r²SCAN ΔSCF on r²SCAN+rVV10 geometries gives a P atom (bonded to 4 Cu of the surface) of reacted PCl3 (split into P (on Cu) and 3 × Cl (on Cu)) on adsorbate-free Cu(111) (surface coverage 1.14 nm⁻²) (remark: not checked against measurements; other products may be lower) a P 2p3/2 binding energy shift relative to P bonded to 3 Cl in gas-phase PCl₃, with the work function of the adsorbate-free surface added of -7.26 eV, a phosphorus 2p3/2 chemical shift (initial-state part, relative to phosphorus bonded to 3 Cl in PCl₃ vapour, after adding the work function of the surface without adsorbates) of -3.10 eV and a final-state (FS) term of the P 2p3/2 CLS (ref. P bound to 3 Cl in PCl₃ gas, adsorbate-free surface WF added) of -4.16 eV.
PBEsol ΔSCF on r²SCAN+rVV10 geometries gives a P atom (bonded to 3 H, and to Mo of the surface) of intact adsorbed PH3 on Mo(110), with half a layer of O in threefold hollows (2×1) (coverage 0.89 per nm²) (remark: not checked against measurements) a P 2p3/2 binding energy shift relative to P bonded to 3 H in gas-phase PH₃, with the work function of the adsorbate-free surface added of -1.18 eV.
HSE06 ΔSCF on r²SCAN+rVV10 geometries gives a P atom (bonded to 5 F, and to O of the surface) of intact adsorbed PF5 on hydroxyl-terminated α-Al₂O₃(0001) at a bridging OH coverage of 15.3 nm⁻² (surface coverage 0.73 nm⁻²) (remark: not checked against measurements; at best metastable, as a reacted form is lower; a bond of the surface opens) a P 2p3/2 BE shift from P with 5 bonded F neighbors in PF₅ vapor of -3.80 eV.